Calculated properties

compound, symmetry, case, method, remark, electron affinity [eV]
BaF4H2O2Te(100) surface, Pmn21, t_film = 16.4 Å, DFT-HSE06, -, 1.5
Hg2STe2Zn(11-20) surface, P3m1, t_film = 8.7 Å, DFT-r2SCAN, -, 4.2
GePtTe(010) surface, Pca21, t_film = 6.3 Å, DFT-PBEsol, -, 4.6
ordered Hf0.8Ti0.2S0.2Se1.8, -, sheet, DFT-r2SCAN, -, 5.2
Bi2S2Te, R-3m, "sheet, 2-layer", optB86b-vdW, -, 5.0
Ag2SiTe3(010) surface, Cmc21, t_film = 11.4 Å, DFT-PBEsol, -, 4.3
BrCuO2Sr2(11-20) surface, R-3m, t_film = 8.0 Å, DFT-r2SCAN, -, 1.4
ordered LaPtSb0.5P0.5(11-20) surface, P3m1, t_film = 4.4 Å, DFT-HSE06, doubtful: this k-mesh is coarse for a metal, 2.8
Cl2H2MnO(100) surface, Pnma, t_film = 13.3 Å, N12, -, 4.0
BiBrSr4Te2(100) surface, I4/mmm, t_film = 9.9 Å, DFT-r2SCAN, -, 2.2
CaNi2O5(100) surface, Pmmn, t_film = 3.6 Å, DFT-r2SCAN, -, 4.7
KGeTe3, P-1, "(001) surface, 19.6 Å film", HSEsol+SOC, -, 3.5
BiSe3Sn(010) surface, P21/m, t_film = 8.1 Å, DFT (LDA), -, 4.4
MgCdZn2Se4, Cm, "(010) surface, 6.2 Å film", r2SCAN+D3(BJ)-ATM, -, 3.6
Cl6Fr2Ni(110) surface, Fm-3m, t_film = 14.5 Å, DFT-HSE06, -, 5.5
Ba2Se4Ti(100) surface, I4/mmm, t_film = 7.4 Å, DFT-HSE06, doubtful: the cell's symmetry or starting geometry may have kept it from a lower structure, 4.0